First-principles data

formula, symmetry, case, theory, result
intermetallic Ba2Rh2Zn, Immm, -, DFT (PBEsol), density of electronic states g(E) within roughly 0.2 eV on either side of the Fermi level 0.367 states/eV per atom; modulus of rigidity (Hill average) 18.42 GPa; polycrystalline Young's modulus (Hill) 49.89 GPa; direction-averaged ωp 3.468 eV; mean ρ0 × λ over crystal directions 23.58 10⁻¹⁶ Ω m²; isotropic Poisson ratio (VRH) 0.354
BaPdP (barium palladium phosphide), P6_3/mmc, -, r2SCAN meta-GGA, "density of electronic states g(E) within roughly 0.2 eV on either side of the Fermi level 0.592 states/eV per atom; direction-averaged ωp 4.437 eV; ħω_p,ab 5.377 eV; c-axis Drude plasma frequency 1.105 eV; mean ρ0 × λ over crystal directions 17.94 10⁻¹⁶ Ω m²; resistivity–mean free path product in the basal plane 12.50 10⁻¹⁶ Ω m²"
YAgNiGe2 (yttrium silver nickel germanide), I-4m2, -, OFR2, density of electronic states g(E) within roughly 0.2 eV on either side of the Fermi level 0.416 states/eV per atom
intermetallic Lu2AgSn, Fm-3m, at the lattice parameters of Y2AgSn, SCAN, density of electronic states g(E) within roughly 0.2 eV on either side of the Fermi level 0.839 states/eV per atom; average band velocity magnitude at EF 4.086 10⁵ m/s
intermetallic WCo2, Immm, -, rev-vdW-DF2, density of electronic states g(E) within roughly 0.2 eV on either side of the Fermi level 1.315 states/eV per atom; average band velocity magnitude at EF 2.512 10⁵ m/s; spin polarization around the Fermi energy -24.84 %; maximum site-projected spin moment 0.384 μ_B
fluorite-type MgH2, -, -, DFT-LDA, density of electronic states g(E) within roughly 0.2 eV on either side of the Fermi level 0.087 states/eV per atom; energy relative to the rutile phase 90.66 meV/atom
intermetallic Ti3Nb3Ir2, R32, -, DFT-LDA, density of electronic states g(E) within roughly 0.2 eV on either side of the Fermi level 0.766 states/eV per atom
intermetallic RuSn2, I4/mcm, (110) in-plane biaxial strain of +1%, DFT (PBEsol), density of electronic states g(E) within roughly 0.2 eV on either side of the Fermi level 0.649 states/eV per atom; total energy per atom referenced to zero strain 2.943 meV/atom; ⟨σ∥⟩ (tension positive) 2.387 GPa